First-principles data

Ti2WMoS2Se6 (space group Pmm2) by r²SCAN+D3(BJ) => distance from tungsten to the furthest atom in its first coordination sphere 2.531 Å
W5Ag (space group Cmmm), +1% biaxial strain in the (001) plane by DFT-r2SCAN => distance from tungsten to the furthest atom in its first coordination sphere 3.282 Å, strain along the (001) plane normal -0.916 %
β-WB (space group Cmcm), +0.5% uniaxial strain along [001] by DFT-r2SCAN => distance from tungsten to the furthest atom in its first coordination sphere 2.482 Å, average lateral strain -0.140 %
Mo2W2Se7S (space group Cm), -1.5% uniaxial strain along [001] by r²SCAN+D3(BJ) => distance from tungsten to the furthest atom in its first coordination sphere 2.526 Å, average lateral strain 0.292 %